[DFT (PBEsol)] NiCu3 (space group Pm-3m): resistivity at 300 K = 2.9 μΩ cm [lab value: Cu0.75Ni0.25 (alloy, Fm-3m): resistivity 30.6 μΩ cm (polycrystal, 293 K, annealed, nominal composition)]